Calculated properties

| Compound | Symmetry | Case | Method | Remark | Formation enthalpy [eV] |
|---|---|---|---|---|---|
| ordered Ge₀.₃₇₅Si₀.₆₂₅ | Cm, no. 8 | neutral Ge vacancy (VGe) (site 1 of 3), 32-atom cell, Ge-rich | SevenNet-0 (machine-learned potential) | - | 1.9 |
| ordered Zr₀.₅Ti₀.₅S₂ | P3̄m1, no. 164 | neutral native Zr interstitial (Zrᵢ), under +1% of biaxial strain in the (0001) plane, 24-atom cell, from the pure elements | revTPSS | doubtful: it includes the strain energy of another functional's geometry | -2.7 |
| GeSi₂N₄ | P2₁/m, no. 11 | neutral Si on the Ge site (SiGe), 28-atom cell, from the pure elements | PET-MAD-S 1.6+D3(BJ) (machine-learned potential) | - | -2.6 |
| ordered MgGa₀.₅Al₁.₅O₄ | C2/m, no. 12 | neutral O vacancy (VO) (next to 2 Al, 1 Ga and 1 Mg), 28-atom cell, from the pure elements | MACE-MPA-0 (machine-learned potential) | - | 6.5 |
| 15R-SiC | - | neutral Si vacancy (VSi) (site 2 of 5), 70-atom cell, Si-rich | WC | doubtful: it includes the strain energy of another functional's geometry | 8.2 |
| GaAlO₃ | Cm, no. 8 | neutral native O interstitial (Oᵢ), 30-atom cell, from the pure elements | DFT (PBE) | doubtful: it includes the strain energy of another functional's geometry | 2.4 |
| ScInO₃ | R3c, no. 161 | neutral interstitial Cu atom (Cuᵢ), 40-atom cell, from the pure elements | DFT (PBE) | doubtful: it includes the strain energy of another functional's geometry | 4.3 |
| ordered Hf₀.₇₅Zr₀.₂₅O₂ | I4̄2m, no. 121 | neutral native O interstitial (Oᵢ), 24-atom cell, from the pure elements | DFT (PBEsol) | - | 1.9 |